First-principles data

crystal, symmetry, case, functional, ionization energy [eV]
ZrHf₃SSe₇, Cm, "two-dimensional crystal, 1 layer", HSE06@PBE, 6.02